Computed values

crystal	symmetry	functional	result
NpInLiBr₆	P3̄1c, no. 163	r2SCAN+U	average Bader charge of Li 0.92 e; average Bader charge of In 0.81 e; average Bader charge of Np 2.17 e; average Bader charge of Br -0.65 e
C₂PN₃Cl₄	Cmcm, no. 63	r2SCAN+rVV10	B/G 2.43; v_l 3.05 km/s; sound velocity v_T (shear mode) 1.57 km/s; average acoustic velocity 1.76 km/s; Θ_D 197 K; κ_ph,min 0.48 W m-1 K-1
Ag₂Mg₄Y	P4₂/mnm, no. 136	r2SCAN meta-GGA	color coordinate L* 88; a* 0.00; CIELAB b* 6; CIELAB chroma C* 6
Hf (hafnium)	R3̄m, no. 166	r2SCAN meta-GGA	imaginary dielectric function ε_2 (interband only) at 0.5 eV 35; imaginary dielectric function ε_2 (interband only) at 0.75 eV 37; imaginary dielectric function ε_2 (interband only) at 1 eV 38; imaginary dielectric function ε_2 (interband only) at 1.25 eV 30; imaginary dielectric function ε_2 (interband only) at 1.5 eV 30; imaginary dielectric function ε_2 (interband only) at 2 eV 20